crystal; symmetry; case; functional; remark; binding energy to the dislocation in charge state +1 (positive = attractive) [eV]
Si; Fd3̄m, cubic; interstitial Cu in the core of the full 60° dislocation, Burgers vector 1/2⟨110⟩, line along ⟨110⟩, glide plane (111), core structure: glide set, with a 5/7 ring and its core atoms paired along the line, one defect per 15.4 Å of line; dielectric-dependent r2SCAN hybrid on r2SCAN geometries; the same calculation in r2SCAN missed its lab check; 0.47